{"compound": "reaction Pt(CH3)2(CO)* → Pt(CH3)2* + CO* on Si-terminated PtSi(011) (axes b < a < c)", "method": "harmonic transition-state theory on rev-vdW-DF2", "remark": "this method missed its lab check on barriers; a pose with a barely broken bond is lower", "log₁₀(k_−1/s⁻¹), reverse step, per site with θ = 1 for each reacting adsorbate, T = 300 °C": 9.2}
{"compound": "monoclinic hafnium oxide", "space_group": "P21/c", "system": "palladium substitutional on hafnium, in its lowest form at each charge", "method": "HSE06 hybrid DFT", "remark": "the supercell may bias an open shell's anisotropy; not checked against measurements", "lowest principal value of the elastic dipole tensor for q = -1, E_F = E_VBM (positive = expansive) [eV]": -2.1, "middle of the three eigenvalues of the elastic dipole P, charge state q = -1, Fermi level pinned at the VBM, P > 0 for expansion [eV]": 3.5, "highest principal component of the elastic dipole tensor, P_max (charge state -1, Fermi level at the valence band maximum, positive for expansion of the host) [eV]": 7.4}
{"compound": "Pd", "space_group": "Fm-3m", "system": "S trapped at a vacancy, S next to 8 Pd, including the vacancy's formation, S taken from S2 gas", "method": "r2SCAN+rVV10 on rescaled r2SCAN geometries", "remark": "not checked against measurements; run without spin, though r2SCAN would give the crystal moments", "energy of solution ΔE_sol (ZPE not included) [eV]": -0.73, "ΔE_sol (with r2SCAN ZPE correction) [eV]": -0.72}
{"compound": "acac* + N₂H₄* → Hacac* + NH₂NH* on Ru(0001)", "system": "Hacac: acetylacetone (enol), acac: acetylacetonate", "method": "r2SCAN+rVV10//rev-vdW-DF2", "remark": "not checked against measurements", "reaction energy for separately adsorbed reactants and products [eV]": -0.14}
{"compound": "amorphous InGaZnO4", "system": "Ga atom (bonded to 4 O; 3.50 Å from the defect) at an O vacancy (charge 0; the missing O was bonded to 3 In and 1 Ga; nearest metals In at 1.5 Å, In at 2.1 Å, Ga at 2.5 Å, In at 2.8 Å and Ga at 3.5 Å)", "method": "r2SCAN meta-GGA", "remark": "such values missed their lab check; a learned potential made the glass", "⁷¹Ga quadrupolar coupling constant C_Q [MHz]": -8.6, "quadrupolar asymmetry parameter η_Q": 0.68}
{"compound": "aqueous cleavage of the Si-O bond of Si(OSi(OH)3)(OH)2-OSi(OH)3 (a cluster model of SiO2) by acid hydrolysis with H3O⁺", "system": "3 further explicit waters, etchant at 1 mol/L, associative path", "method": "ωB97M-V/C-PCM//B3LYP-D4", "remark": "this method missed its lab check; probably too high, as the hydronium must stay beside the bond", "ΔG(separated reactants → reactant complex) at 25 °C [kJ mol⁻¹]": 26.7, "ΔG_TS1 relative to the sum of the isolated reactants (Si–O bond making, T = 25 °C) [kJ mol⁻¹]": 76.3, "free energy of the adduct intermediate relative to the isolated reactants at 25 °C [kJ mol⁻¹]": 71.8, "free energy of the second transition state (Si–O bond breaking and 2 hydrogen transfers) with respect to the isolated reactants at 25 °C [kJ mol⁻¹]": 77.9, "ΔG of the product complex vs. separated reactants (25 °C) [kJ mol⁻¹]": 59.3}
{"compound": "titanium disilicide", "space_group": "Fddd", "system": "ruthenium hopping between interstitial positions, axes a < b < c", "method": "PBEsol on r2SCAN geometries", "remark": "not checked against measurements", "migration energy along [110] [eV]": 0.36, "barrier to long-range 3D migration [eV]": 0.45, "E_sol of Ru at the highest saddle point (μ_Ru = E_bulk) [eV]": 3.02}
{"compound": "reaction dmap* → CH3N(CH3)CH2C(CH3)O* + H* on Ni/Si-terminated NiSi(111)", "system": "dmap: 1-dimethylamino-2-propoxide", "method": "harmonic transition-state theory on RPBE//rev-vdW-DF2", "log10(k_f/s⁻¹) at 200 °C": -3.0, "log10(k_f/s⁻¹) at 300 °C": -0.3, "log10(k_f/s⁻¹) at 400 °C": 1.7, "log₁₀(k_−1/s⁻¹), reverse step, per site with θ = 1 for each reacting adsorbate, T = 300 °C": -1.2}
{"compound": "bare bixbyite In2O3(111)", "system": "reaction In(OiPr)2* + iPrOH(g) → In(OiPr)3* + H* (on O) at a top In atom (originally bonded to 5 O), 1.78 nm² cell", "method": "ωB97M-V//r2SCAN+rVV10", "remark": "not checked against measurements; a state may be metastable", "reaction energy of the ligand's uptake [eV]": -0.45}
{"compound": "amorphous phase of SiO2", "system": "reaction Si-O + HBr → Si-Br + H-O of one molecule with one Si-O bond, at one 1.63 Å bond picked for a low transition state, with the attacked Si bonded to 4 O, and the leaving O to 2 Si at an angle of 122° to the bond, in the product", "method": "r2SCAN+rVV10", "remark": "a learned potential made the glass", "distance between the attacked Si and the leaving O [angstrom]": 3.28, "Si–Br_mol distance at the attacked Si [angstrom]": 2.24, "distance between the attacking molecule's bromine and the transferring hydrogen [angstrom]": 2.59, "d(O_leaving–H_transferred) [angstrom]": 0.97}
{"compound": "wurtzite Al0.83Sc0.17N with Gd on 16.7% of the cation sites", "system": "stress-free, one quasi-random Al32Sc8Gd8N48 cell", "method": "DFT-LDA", "longitudinal acoustic velocity along c (open circuit) [km/s]": 7.54}
{"compound": "initially bare Si0.5Ge0.5(100), with buckled dimers (p(2×2)), after adsorbing 16.3 F per nm²", "system": "reaction 1/2 F2(g) → F(surface), 1.23 nm² cell", "method": "(RPA+rSE)@PBEsol//r2SCAN+rVV10", "remark": "r2SCAN+rVV10 missed its lab check on metals; a rebuilt layer, which a real surface needn't reach; one random arrangement of the alloy", "avg. reaction energy, zero to current coverage [eV]": -4.29}
{"compound": "polycrystalline RhAl (CsCl structure) interconnect line with a 2 nm insulating liner", "system": "trench twice as deep as wide, 295 K, diffuse walls, grains as long as the conductor is wide", "method": "PBEsol + a Boltzmann-Landauer line model", "remark": "not checked against measurements; some of the line model's inputs missed their lab checks; the grain boundaries' resistance may not be converged", "normalized line resistance R/L for a 10 nm trench width [Ω/μm]": 8330, "normalized line resistance R/L for a 15 nm trench width [Ω/μm]": 1690, "normalized line resistance R/L for a 20 nm trench width [Ω/μm]": 617, "normalized line resistance R/L for a 50 nm trench width [Ω/μm]": 35.7}
{"compound": "gas-phase reaction Al(CH3)2Br → Al(CH3)Br + CH3", "method": "optB88-vdW//PBE0-D3(BJ)", "remark": "not checked against measurements", "Δ_rH(298 K) [kJ mol⁻¹]": 321.8}
{"compound": "gaseous Ni(EtCp)2", "method": "r2SCAN-D4//PBE0-D3(BJ)", "relative energy of the broken-symmetry singlet (triplet = 0) [kJ mol⁻¹]": 32.8}
{"compound": "amorphous oxide with a metal composition of In:Ga:Zn = 10:1:1", "system": "O atom (bonded to 4 In; 3.55 Å from the defect) at an O vacancy (charge +2; the missing O was bonded to 3 In; nearest metals In at 1.7 Å, In at 2.3 Å, In at 2.4 Å, In at 3.1 Å and In at 3.3 Å)", "method": "HSE06 on r2SCAN geometries", "remark": "such values missed their lab check; a learned potential made the glass; includes a lasting rearrangement of the glass", "electric quadrupole coupling constant C_Q of the O-17 nucleus [MHz]": 0.76}
{"compound": "amorphous In-Ga-Zn oxide (In:Ga:Zn = 1:3:6)", "system": "Zn atom (bonded to 4 O at 1.89 to 2.32 Å), defect-free, quenched sample 2", "method": "r2SCAN with semicore states", "remark": "such values missed their lab check; a learned potential made the glass", "nuclear quadrupole coupling constant C_Q of ⁶⁷Zn [MHz]": 35.9}
{"compound": "C at the fcc Cu Σ13 (431)[-111] symmetric tilt boundary", "system": "substituting for Cu on the boundary plane, one solute atom per 0.98 nm²", "method": "r2SCAN meta-GGA", "remark": "this method missed its lab check", "E_seg vs. interstitial solute in bulk Cu (E_seg < 0: segregation favored) [eV]": -0.65}
{"compound": "the Si vacancy on Ni/Si-terminated δ-Ni2Si(101)", "system": "ideal cut, lowest-energy termination", "method": "r2SCAN meta-GGA", "remark": "this method missed its lab check on pure metals' adatoms; may include the magnetism of the slab's underside; uses lower magnetic states in which it wasn't relaxed", "migration energy along [010] [eV]": 1.49, "diffusion activation energy parallel to [010], including the defect formation energy, for the stoichiometric crystal at 300 °C [eV]": 2.39}
{"compound": "aluminum", "space_group": "Fm-3m", "system": "H in an interstitial site at the intrinsic (111) stacking fault, relative to its lowest site in the bulk", "method": "r2SCAN (VASP)", "remark": "not checked against measurements", "segregation energy at a site with 6 aluminum neighbours, 0.0 Å from the fault centre [eV]": 0.021, "segregation energy at a site with 3 aluminum neighbours, 1.9 Å from the fault centre [eV]": -0.036, "segregation energy at a site with 4 aluminum neighbours, 2.9 Å from the fault centre [eV]": -0.022, "segregation energy at a site with 4 aluminum neighbours, 4.1 Å from the fault centre [eV]": -0.042, "segregation energy at a site with 6 aluminum neighbours, 11.5 Å from the fault centre [eV]": 0.099}
{"compound": "α-AlF3(01-12) with one extra AlF3 formula unit", "system": "reaction AlCl* + F* + HCl(g) → AlCl2* + HF(g) at the added Al atom (originally bonded to 5 F), 1.92 nm² cell", "method": "RPBE//r2SCAN+rVV10", "remark": "not checked against measurements; a state may be metastable", "reaction energy of the ligand's uptake [eV]": 0.53}
{"compound": "gaseous MeCN", "system": "name: acetonitrile", "method": "r2SCAN-D4//ωB97X-D3(BJ)", "adiabatic IE [eV]": 11.68}
{"compound": "the gas-phase reaction BMe2(OtBu) → BMe(OtBu) + Me", "method": "a collision-limit estimate on ωB97M(2)//PBE0-D3(BJ)", "remark": "not checked against measurements", "log10 of an upper bound on the high-pressure rate constant in s⁻¹ at 200 °C": -27.7, "log10 of an upper bound on the high-pressure rate constant in s⁻¹ at 300 °C": -19.6, "log10 of an upper bound on the high-pressure rate constant in s⁻¹ at 400 °C": -13.9}
{"compound": "process HF + Hf(NH2)3(NHHf(NH2)3) → HfF(NH2)3 + Hf(NH2)4 in the aqueous phase", "system": "undissociated molecules at 1 mol/L in pure water, no explicit solvent", "method": "ωB97M-V/C-PCM//B3LYP-D4", "remark": "checked against only a few measurements", "Gibbs free energy of reaction at 25 °C [kJ mol⁻¹]": -110.5}